* BaSr2Zn [I4/mmm]: r2SCAN+SOC electronic DOS in a window of about ±0.4 eV centered on the Fermi energy 0.969 states/eV per atom, excess enthalpy over a mechanical mixture of P4/mmm Sr3Zn and P4/mmm Ba3Zn -8.975 meV per atom
* Al3NiTa2 [P63/mmc]: r2SCAN+rVV10 electronic DOS in a window of about ±0.4 eV centered on the Fermi energy 0.412 states/eV per atom